Computed values

With DFT (r2SCAN), we obtain for an O atom (bonded to 2 In and 1 Ga; 3.50 Å from the defect) at an O vacancy holding one H (charge +1; as H on metal; the missing O was bonded to 2 In and 1 Ga; nearest metals Ga at 1.9 Å, In at 2.4 Å, In at 2.9 Å, Zn at 3.3 Å and Zn at 4.0 Å) in low-density non-crystalline InGaZnO4 (mass density 4.75 g/cm³) (remark: not checked against measurements; a learned potential made the glass; without the cell's charged background, about 0.2 eV higher per unit of positive charge; with the core hole its sign may differ) an initial-state ΔBE(O 1s) vs. the O mean in the defect-free film of 0.11 eV and a ΔEB(O 1s, initial state) with respect to the same site in the defect-free cell of 0.17 eV.